* Cl⁻ + HfCl(OH)₂⁺ ion-pair channel of gas-phase HfCl₂(OH)₂ under electron impact: PBE0-D3(BJ)//ωB97X-D3(BJ) (remark: not checked against measurements) thermodynamic threshold energy at 0 K 8.62 eV
* the gas-phase dissociative electron attachment e⁻ + HfCl4(C2H4) → HfCl4⁻ + C2H4: B2GP-PLYP-D3(BJ)//ωB97X-D3(BJ) (remark: not checked against measurements) thermodynamic threshold energy at 0 K -0.84 eV
* dissociative ionization of gaseous ReH₄ into ReH₃ + H⁺ + 2 e⁻ by electron impact: B2GP-PLYP-D3(BJ)//ωB97X-D3(BJ) (remark: not checked against measurements; a ground state's spin is unsure) thermodynamic threshold energy at 0 K 16.38 eV
* Cl⁻ + SiHI⁺ ion-pair channel of gas-phase SiHClI under electron impact: r2SCAN-D4//ωB97X-D3(BJ) (remark: not checked against measurements) thermodynamic threshold energy at 0 K 8.59 eV
* gas-phase dissociative ionization e⁻ + GaMe(OH) → GaMe⁺ + OH + 2 e⁻: r2SCAN-D4//ωB97X-D3(BJ) (remark: not checked against measurements) thermodynamic threshold energy at 0 K 10.77 eV
* gas-phase dissociative ionization e⁻ + TaF4(OtBu) → TaF3(OtBu) + F⁺ + 2 e⁻: ωB97M-V//ωB97X-D3(BJ) (remark: not checked against measurements) thermodynamic threshold energy at 0 K 23.50 eV
* gas-phase dissociative ionization e⁻ + BH(OtBu) → BH⁺ + OtBu + 2 e⁻: CCSD(T)//ωB97X-D3(BJ) (remark: not checked against measurements) thermodynamic threshold energy at 0 K 14.85 eV
* dissociative ionization of gaseous IrClBr into IrCl + Br⁺ + 2 e⁻ by electron impact: CCSD(T)//ωB97X-D3(BJ) (remark: not checked against measurements; includes a large, rough spin-orbit shift) thermodynamic threshold energy at 0 K 15.12 eV